{"compound": "HfTeHBr", "space_group": "Cm", "method": "r2SCAN+D3(BJ)", "V/N [Å3/atom]": 20.8}
{"compound": "Ag2HgZrSTe3", "space_group": "Cm", "method": "DFT (PBEsol)", "formation enthalpy [eV atom⁻¹]": -0.31}
{"compound": "PdAl", "space_group": "P213", "system": "+2% biaxial strain in the (001) plane", "method": "PET-MAD-S 1.6 (machine-learned potential)", "V/N [Å3/atom]": 14.8}
{"compound": "Na2GeN2", "space_group": "I4/mmm", "system": "under biaxial strain of +1.5% in the (100) plane", "method": "HSE06 hybrid DFT", "length of lattice vector c [Å]": 12.68, "mass density [g/cm3]": 2.877, "mean nearest-neighbor separation [Å]": 2.000, "smallest first-neighbour distance of germanium [Å]": 1.687, "maximum distance from Ge to its first-shell neighbors [Å]": 1.687, "lattice strain Δd/d_0 of the (100) planes [%]": -0.584}
{"compound": "RbSnH2", "space_group": "C2", "system": "same cell size and shape as RbGeH2", "method": "DFT (PBEsol)", "lowest optical phonon frequency at Γ (imaginary shown as negative) [cm⁻¹]": 46.60, "direction-averaged optical dielectric constant": 4.487, "long-wavelength refractive index n_∞ averaged over polarisation directions": 2.118}
{"compound": "BaSrSe2O8", "space_group": "R-3", "method": "HSE06 hybrid DFT", "theoretical band-gap energy [eV]": 6.15}
{"compound": "Cu2InGaSe4", "space_group": "I-4", "system": "+2% strain applied along the [110] axis", "method": "GAM", "V/N [Å3/atom]": 25.9}
{"compound": "MoWRh4Cu2", "space_group": "Cmmm", "method": "optB88-vdW", "mean density of states in a window of roughly ±0.4 eV centred on E_F [states/eV per atom]": 0.594, "formation energy referenced to the I4/mmm phases of WRh2Cu and MoRh2Cu [meV/atom]": -0.817}